Simulation summary

| formula | symmetry | case | method | cell volume per atom [Å³ per atom] |
|---|---|---|---|---|
| La0.25Y0.75VO3 | P21/c | random alloy | r2SCAN+U | 11.5 |